Computed values

* Cu4ZrTe4 in P-43m, No. 215: DFT-r2SCAN modulus of rigidity (G) 27 GPa, Young's modulus of elasticity 69 GPa
* Sr2Fe2O7 in Fd-3m: DFT-r2SCAN calculated band gap 0.00 eV
* LaAuGe in P6_3mc, No. 186: r2SCAN+rVV10 mass density 9.59 g/cc, ΔE vs. competing phases -44 meV atom⁻¹, cohesive energy 5.01 eV/atom, density of states at the Fermi level 0.19 per eV per atom
* BaYCuSe3 in Cmcm, No. 63: r2SCAN+rVV10 hydrogenic acceptor binding energy 58.8 meV, acceptor Bohr radius 8.6 Å, hydrogenic donor binding energy 53.0 meV, orbit radius of a donor electron in the hydrogenic model 9.7 Å, total (electronic + ionic) dielectric constant ε_0 for screening of a point charge 14.2
* ZnHfN2 in P3m1, No. 156, interstitial sulfur atom (S_i): the study of a defect (r2SCAN, against HSE06's band edges) E_form (mid-gap Fermi level, growth conditions favoring the defect) 5.11 eV, ΔE_f of the interstitial (E_F at mid-gap, μ of the pure element) 3.15 eV
* Y4Ge3(310) surface in I-43d, No. 220: DFT-r2SCAN E_surf 1.34 J m-2
* Na2ZnSnO4 in P2/m, No. 10: r2SCAN+rVV10 magnetic moment 0.00 Bohr magnetons per atom
* BaCaGdNbO6 in P222, (101) surface: DFT-r2SCAN E_surf 1.07 J m-2
* Ti2WGa in P4/mmm, No. 123: DFT-r2SCAN formation energy per atom -0.35 eV/atom
* Ni3Ir2(21-1) surface in C2/m, No. 12: DFT-r2SCAN E_surf 2.27 J m-2
* CdInAlO4 in Imma, No. 74: DFT-r2SCAN formation energy per atom -2.16 eV/atom
* MgZr6Sn in P-6m2, No. 187: DFT-PBEsol calculated band gap 0.00 eV
* NaNb3O6 in Immm, No. 71: DFT-HSE06 magnetic moment 0.00 Bohr magnetons per atom
* Al4GeC4 in P6_3mc, No. 186: DFT-r2SCAN mean atomic volume 11.6 Å^3/atom
* TlSmTe2(0001) surface in R-3m, No. 166: band alignment in G0W0 (on r2SCAN's bands) (remark: 4f levels left out) IP (G0W0, most stable surface) 4.19 eV, depth of the G0W0 quasiparticle conduction band edge below the vacuum level 2.76 eV
* cubic perovskite BaNbO3(100) surface in Pm-3m, No. 221: DFT-r2SCAN F adsorption energy (r2SCAN) -2.727 eV
* BaMg2P2 in P-3m1: DFT-r2SCAN calculated direct gap E_g^dir 2.11 eV
* K2HfTe3 in P2_1/m, No. 11: the study of doping limits (r2SCAN+rVV10, against HSE06's band edges) p-type doping limit above the VBM -0.40 eV, E_CBM − E_pin for n-type doping -0.49 eV
* InIr2O6 in P2_1/m, No. 11: DFT-r2SCAN calculated direct gap E_g^dir 0.11 eV
* ordered CdTe0.25S0.75 in I-42m, No. 121: DD-r2SCANH with spin-orbit coupling difference between the lowest direct and fundamental band gaps (E_dir − E_g) in DD-r2SCANH 0.00 eV
* HfNb3C4 in R-3m, No. 166, neutral carbon vacancy (VC), C-rich: DFT-r2SCAN defect formation energy 0.07 eV
* Na2Sm2Ti3O10 in I4/mmm, No. 139: GW (G₀W₀@r2SCAN) (remark: 4f levels left out) calculated band gap 4.15 eV
* Zr2Ag(103) surface in I4/mmm, No. 139: DFT-r2SCAN work function 3.92 eV
* Cu2SnTe3 in Cc, No. 9: r2SCAN+rVV10 mass density 6.16 g/cc, ΔE vs. competing phases 18 meV atom⁻¹, cohesive energy 3.36 eV/atom; vs measured: Cu2SnTe3 (phase not stated): density 6.23 g/cm³ (directly measured, not X-ray)